[PBEsol] Cs2SrMnBr6 (space group P-3m1), neutral Cs vacancy, 30-atom cell: calculated widest gap near the Fermi level = 1.411 eV, calculated gap between filled and empty levels = 0.000 eV
[DD-RSH-CAM] CsAgO (space group I4/mmm), neutral cesium-site vacancy, 36 atoms per supercell (remark: doubtful): calculated widest gap near the Fermi level = 2.196 eV